Simulation summary

According to DFT (r2SCAN), Y2Pd3PtSi4 [P-4m2, no. 115] has a computed energy band gap of 0.00 eV.
According to DFT (r2SCAN), CaCu4Ga [Cmmm, no. 65] has a computed energy band gap of 0.00 eV.
At the hybrid DFT (HSE06) level, CrTa3(PO4)6 [R3] shows a computed energy band gap of 4.78 eV.
At the hybrid DFT (HSE06) level, Zn2GaO2N [Cmc21, no. 36] shows a computed energy band gap of 2.64 eV.